When cubic spinel germanium nitride is calculated with rev-vdW-DF2, the formation energy per atom is -0.07 eV atom⁻¹. Experiment gives Ge3N4 (phase not stated) a formation enthalpy of -65.3 kJ/mol (298 K).